Simulation summary

Hf4O4TeS3 in I4mm was studied in SevenNet-0+D3(BJ) (machine-learned potential), where its lowest optical phonon at the zone centre (negative if imaginary) equals 74.69 cm⁻¹.
C₁₀H₈N₂S in P1̄ (under an applied pressure of 3 GPa) was studied in r2SCAN+D3(BJ), where its lowest optical phonon at the zone centre (negative if imaginary) equals 77.01 cm⁻¹.
Within MACE-MPA-0 (machine-learned potential), PtCoNi₆ in Pmm2 is found to have a lowest optical phonon at the zone centre (negative if imaginary) of 112.7 cm⁻¹.
Within PET-OMat-S+D3(BJ) (machine-learned potential), ordered GaTe₀.₅Se₀.₅ in P6₃mc ((0001)-plane biaxial strain: -0.8%) is found to have a lowest optical phonon at the zone centre (negative if imaginary) of 17.32 cm⁻¹.
Within hybrid DFT (HSE06), SrRh₂SiGe in I4mm is found to have a lowest optical phonon at the zone centre (negative if imaginary) of 130.9 cm⁻¹.
Within PET-OMat-S (machine-learned potential), TiFe3In2 in P4/mmm is found to have a lowest optical phonon at the zone centre (negative if imaginary) of 82.53 cm⁻¹.
Within DFT (PBEsol), Ba₄BiO₆ in R3̄c is found to have a lowest optical phonon at the zone centre (negative if imaginary) of -235.2 cm⁻¹.
Within DFT (PBEsol), Ti₄B₂SnPb in P2/m is found to have a lowest optical phonon at the zone centre (negative if imaginary) of 71.45 cm⁻¹.